DFT results

Within DFT (r2SCAN), the sodium molybdenum indium fluoride NaMoIn$_{2}$F$_{6}$ [P4/mmm, tetragonal] (P4/mmm order with 33% unlike pairs) is found to have a volume of 16 Å^3/atom. Co$_{4}$InNi intermetallic [P-6m2, hexagonal] was studied in DFT (PBEsol) (remark: without LO-TO splitting), where its maximum zone-center phonon frequency (no LO-TO splitting) equals 311 cm-1. trilithium nitride [P6/mmm, hexagonal] (+2.4% biaxial strain in the (0001) plane, other dimensions held) was studied in DFT (PBEsol) (remark: doubtful), where its direction-averaged optical dielectric constant equals 5.994 and its long-wavelength index of refraction (isotropic average) equals 2.448. When unstrained Li3N (P6/mmm) is measured, the refractive index is 2.12 (at 589 nm). Fe2Rh3Pt2Ni [Pmm2] was studied in DFT (LDA), where its net magnetization equals 0.8 Bohr magnetons per atom. Within DFT (r2SCAN), Ti$_{2}$TaAl$_{3}$ intermetallic [Cmmm, orthorhombic] is found to have a formation energy of -0.4 eV atom⁻¹. Within TASK, tricalcium dinitride [P6$_{3}$/mmc, hexagonal] is found to have an electron band mass of 0.36 mₑ. Within TASK, CsMg$_{4}$Bi$_{3}$ intermetallic [P4/mmm, tetragonal] is found to have a calculated band gap of 1.7 eV. Within vdW-DF-C09, the yttrium cobalt telluride Y$_{3}$CoTe [P2$_{1}$/m, monoclinic] (+3% shear strain between [010] and [100]) is found to have a density of states N(E) averaged over approximately E$_{F}$ ± 0.2 eV of 0.755 states/eV per atom. Within PBEsol+DMFT, Mn$_{3}$FeHg$_{2}$Al$_{2}$ intermetallic [Fmmm, orthorhombic] (on the lattice of Mn3FeZn2Al2) is found to have a largest local d moment surviving at long times in the paramagnet of 2.565 μ_B and a largest instantaneous d-shell magnetic moment of 2.945 μ_B. Within EAM (force field), Co5Pt2Ni [R3m] is found to have an incompressibility of 185 GPa. Ag$_{2}$FeCuBi$_{2}$O$_{8}$ [P-4, tetragonal] was studied in PBEsol+SOC, where its density of states N(E) averaged over approximately E$_{F}$ ± 0.4 eV equals 0.393 states/eV per atom, its maximum spin magnetic moment on a single atom equals 2.618 μ_B and its largest absolute orbital contribution to an atom's magnetic moment equals 0.023 μ_B. Within r2SCAN+rVV10, the tantalum molybdenum selenide Ta$_{3}$MoSe$_{8}$ [Imm2, orthorhombic] (+1% uniaxial strain along [100]) is found to have a calculated band gap of 0.0 eV. NiSi2P3 [Cc] was studied in r2SCAN+rVV10 (remark: doubtful: it includes the strain energy of another functional's geometry), where its ΔE vs. Imm2 order equals 22.64 meV/atom. Within SevenNet-l3i5 (machine-learned potential), MoMnIrGe [F-43m] (-1% uniaxial strain along [001]) is found to have a volume of 14 Å^3/atom. Sn6C5Si5 [P3m1] was studied in hybrid DFT (HSE06) (remark: doubtful: it includes the strain energy of another functional's geometry), where its formation energy equals 0.7 eV atom⁻¹. Within PET-OMat-S (machine-learned potential), NiCoSn8 [C222] is found to have a formation energy of -0.1 eV atom⁻¹.